| crystal | case | functional | remark | result |
|---|---|---|---|---|
| amorphous InGaZnO4 | Ga atom (with a share of the trapped electrons; neighbours O at 1.89, 1.89 and 2.02 Å; nearest metal Zn at 2.38 Å; 1.96 Å from the defect) at an O vacancy (charge 0; the missing O was bonded to 1 In, 1 Ga and 2 Zn; nearest metals Zn at 1.5 Å, Ga at 2.0 Å, Zn at 2.3 Å, In at 2.9 Å and Ga at 3.3 Å) | LAK on r2SCAN geometries | such values missed their lab check; a learned potential made the glass; the sign means little, as η is near 1 | NQCC C_Q for Ga-71 -28.9 MHz; asymmetry parameter of the nuclear quadrupole interaction 0.94 |
| In-Ga-Zn oxide (amorphous, 2:3:1 metal atomic ratio) | Ga atom (bonded to 4 O; 2.38 Å from the defect) at interstitial H (charge -1; as a hydroxyl; nearest metals Ga at 2.4 Å, In at 2.6 Å, Ga at 2.6 Å, In at 3.0 Å and Zn at 3.1 Å) | LAK on r2SCAN geometries | such values missed their lab check; a learned potential made the glass; metals trap two of the electrons, and in HSE06 such forms are almost never as stable as charge +1 | NQCC C_Q for Ga-71 20.3 MHz |
| indium gallium oxide (amorphous, 1 In per 5 Ga) | Ga atom (bonded to 6 O; to 5 O without the defect; 2.38 Å from the defect) at interstitial H (charge -1; as a hydroxyl; nearest metals Ga at 2.4 Å, Ga at 2.4 Å, In at 2.5 Å, In at 2.6 Å and Ga at 3.0 Å) | LAK on r2SCAN geometries | such values missed their lab check; a learned potential made the glass; metals trap two of the electrons, and in HSE06 such forms are almost never as stable as charge +1 | NQCC C_Q for Ga-71 -15.3 MHz |
| amorphous In-Ga-Zn oxide (In:Ga:Zn = 4:1:1) | Ga atom (bonded to 5 O; 3.21 Å from the defect) at an O vacancy holding one H (charge +1; as H on metal; the missing O was bonded to 2 In and 2 Ga; nearest metals Ga at 1.8 Å, Ga at 2.0 Å, In at 2.3 Å, In at 2.4 Å and Ga at 3.4 Å) | HSE06 on r2SCAN geometries | such values missed their lab check; a learned potential made the glass | NQCC C_Q for Ga-71 26.5 MHz |
| amorphous In-Ga-Zn oxide (In:Ga:Zn = 1:3:2) | Ga atom (bonded to 4 O at 1.80 to 1.88 Å) (the higher in coupling of 2 such), defect-free, quenched sample 5 | HSE06 on r2SCAN geometries | such values missed their lab check; a learned potential made the glass | NQCC C_Q for Ga-71 17.8 MHz |
| In-Ga-Zn oxide (amorphous, 1:2:1 metal atomic ratio) | Ga atom (bonded to 5 O; 3.90 Å from the defect) at an O vacancy (charge +2; the missing O was bonded to 3 Ga; nearest metals Ga at 2.0 Å, Ga at 2.1 Å, Ga at 2.2 Å, Zn at 2.7 Å and Zn at 3.1 Å) | LAK on r2SCAN geometries | such values missed their lab check; a learned potential made the glass | NQCC C_Q for Ga-71 18.2 MHz |
| In-Ga-Zn oxide (amorphous, 1:1:4 metal atomic ratio) | Ga atom (bonded to 4 O at 1.82 to 1.87 Å), defect-free, melt-quenched sample 1 | HSE06 on r2SCAN geometries | such values missed their lab check; a learned potential made the glass | NQCC C_Q for Ga-71 -9.9 MHz |
| indium gallium oxide (amorphous, 3 In per 1 Ga) | Ga atom (neighbours O at 1.80, 1.85 and 1.87 Å; H at 1.61 Å; nearest metal In at 3.02 Å; 1.61 Å from the defect) at an O vacancy holding two H (charge 0; as two H on metals; the missing O was bonded to 1 In and 2 Ga; nearest metals Ga at 1.8 Å, In at 2.2 Å, Ga at 2.5 Å, Ga at 2.9 Å and Ga at 3.5 Å) | LAK on r2SCAN geometries | such values missed their lab check; a learned potential made the glass | NQCC C_Q for Ga-71 14.0 MHz; asymmetry parameter of the nuclear quadrupole interaction 0.62 |